Simulation summary

When a Si–Ca defect pair (Si_Hf–Ca_Hf) in monoclinic HfO2 (P21/c) (charge -1, spin 1/2, about C1 symmetry, nucleus: Hf with 7 O at 2.05 to 2.23 Å, 3.1 Å from the atom with the most spin) is calculated with DD-PBE0 on HSE06 geometries (remark: this charge is never the stable one), the N↑ − N↓ in the atom's Voronoi cell is -0.004 electrons.